YNiGa4 [Cmcm]
functional: r²SCAN
root-mean-square band velocity at EF: 7.03 10⁵ m/s
plasma frequency anisotropy ωp,max/ωp,min: 1.51

RbPtSb [P21/c]
functional: HSE
calculated VBM–CBM gap: 0.0 eV